DFT results

With PET-OMat-S (machine-learned potential), we obtain for the (110) ZrTiFe2 surface [P4/mmm] (8.5 Å film) an E_surf of 2.0 J/m^2.

With WC, we obtain for the (0001) surface of CrRu3 [P63/mmc] (4.2 Å film) a workfunction of 4.8 eV.

With PBEsol0, we obtain for In4Al2As5Sb [P3m1] a theoretical widest band gap in the vicinity of the Fermi level of 0.494 eV and a theoretical ε(lowest unoccupied) − ε(highest occupied) of 0.494 eV.

With DFT-LDA, we obtain for the (010) IrPdSi2 surface [P21/m] (8.8 Å film) a density of electronic states g(E) within roughly 0.2 eV on either side of the Fermi level of 0.469 states/eV per atom.